Computed values

[SCAN+rVV10] BeCdO2 (space group I-42d), +2% uniaxial strain along [100]: volume = 10.3 Å³/atom
[PET-MAD-S 1.6 (machine-learned potential)] TiTaZnC (space group R3m): volume = 13.7 Å³/atom
[TM] In3GaP3As (space group Pm), -2.25% biaxial strain in the (001) plane (remark: doubtful: the cell isn't fully relaxed): volume = 23.9 Å³/atom
[DFT (r2SCAN)] Sc2NiZn (space group Cmmm): volume = 17.0 Å³/atom
[mBEEF] Ta3W2 (space group I4/mmm): volume = 16.4 Å³/atom
[hybrid DFT (HSE06)] Ba2AgAuO4 (space group C2/m): volume = 17.8 Å³/atom
[DFT (PBEsol)] GdTeSe2O (space group P4/nmm): volume = 21.9 Å³/atom
[MACE-MPA-0 (machine-learned potential)] LaPtBiO6 (space group P312): volume = 15.0 Å³/atom
[vdW-DF3-opt2] Ba2AuO4 (space group I4/mmm): volume = 16.5 Å³/atom
[PBEsol+SOC] RbLi2Bi (space group Pmmn): volume = 30.5 Å³/atom
[N12] Co2NiCu3Sn6 (space group R-3): volume = 17.2 Å³/atom
[hybrid DFT (HSE06)] YCuTe2 (space group P-3m1): volume = 26.3 Å³/atom